CdZn3S3Te in Cm, (010) surface, 5.9 Å film
functional: HSE06
mean NN distance: 2.363 Å
slab thickness between the outermost nuclei: 4.964 Å
shortest interatomic distance d_min: 2.277 Å

MgCuP in F-43m, (110) surface, 4.1 Å film
functional: HSE06
mean NN distance: 2.433 Å
slab thickness between the outermost nuclei: 2.054 Å
shortest interatomic distance d_min: 2.393 Å

Hf2ZrTiSe8 in C2/m, No. 12, two-dimensional crystal, 3 ML
functional: HSE06+D3
mean NN distance: 2.608 Å
geometric thickness (center to center of the outermost atoms): 15.79 Å
average layer spacing d_avg: 6.311 Å

Ca2Zn3 in P4/mbm, (100) surface, 7.0 Å film
functional: r2SCAN
mean NN distance: 2.780 Å
slab thickness between the outermost nuclei: 5.854 Å
shortest interatomic distance d_min: 2.602 Å

PtNi2Al3(10-10) slab in P-3m1, No. 164, 3.6 Å thick layer
functional: r2SCAN
mean NN distance: 2.394 Å
slab thickness between the outermost nuclei: 2.426 Å
shortest interatomic distance d_min: 2.282 Å

NbSeI(110) slab in F-43m, No. 216, 9.4 Å thick layer
functional: r2SCAN
mean NN distance: 2.641 Å
slab thickness between the outermost nuclei: 8.113 Å
shortest interatomic distance d_min: 2.433 Å

SrPt2Ge(10-10) slab in P6_3/mmc, No. 194, 3.8 Å thick layer
functional: r2SCAN
mean NN distance: 2.665 Å
slab thickness between the outermost nuclei: 2.599 Å
shortest interatomic distance d_min: 2.548 Å

CaTlSbCl6 in P312, (11-20) surface, 7.0 Å film
functional: HSE06
mean NN distance: 2.576 Å
slab thickness between the outermost nuclei: 6.752 Å
shortest interatomic distance d_min: 2.411 Å

Mo3MnGa2C2 in P3m1, (11-20) surface, 4.5 Å film
functional: r2SCAN
mean NN distance: 2.158 Å
slab thickness between the outermost nuclei: 3.347 Å
shortest interatomic distance d_min: 1.933 Å

K2Sn3Te5(100) slab in C2/m, No. 12, 20.4 Å thick layer
functional: HSE06
mean NN distance: 3.006 Å
slab thickness between the outermost nuclei: 19.36 Å
shortest interatomic distance d_min: 2.733 Å

Sn2SSe in Pmc2_1, No. 26, two-dimensional crystal, 4 ML
functional: r2SCAN+rVV10
mean NN distance: 2.661 Å
geometric thickness (center to center of the outermost atoms): 20.01 Å
average layer spacing d_avg: 5.691 Å

Mn4CuAl5 in P4/mmm, (110) surface, 5.8 Å film
functional: PBEsol
mean NN distance: 2.545 Å
slab thickness between the outermost nuclei: 4.181 Å
shortest interatomic distance d_min: 2.499 Å

AuSnBi(11-20) slab in P3m1, No. 156, 4.2 Å thick layer
functional: PBEsol
mean NN distance: 2.768 Å
slab thickness between the outermost nuclei: 2.173 Å
shortest interatomic distance d_min: 2.741 Å

BaAgSi in Immm, (100) surface, 6.7 Å film
functional: r2SCAN
mean NN distance: 2.751 Å
slab thickness between the outermost nuclei: 4.424 Å
shortest interatomic distance d_min: 2.233 Å

Rh5Zn(101) slab in P4/mmm, No. 123, 7.8 Å thick layer
functional: r2SCAN
mean NN distance: 2.579 Å
slab thickness between the outermost nuclei: 6.809 Å
shortest interatomic distance d_min: 2.542 Å

Ta3Nb2W5(110) slab in P2/m, No. 10, 9.5 Å thick layer
functional: r2SCAN
mean NN distance: 2.676 Å
slab thickness between the outermost nuclei: 8.749 Å
shortest interatomic distance d_min: 2.483 Å